Calculated properties

1. GaTaO4 in P2/c, on the lattice of InTaO4: LAK calculated E_g (direct) 3.854 eV
2. Co3Fe2Pt3 in P-4m2, #115: LAK N(E) within ~0.2 eV of E_F 0.510 states/eV per atom, spin polarisation of the electronic states near the Fermi level -52.62 %, largest single-site spin moment (m_max) 3.324 μ_B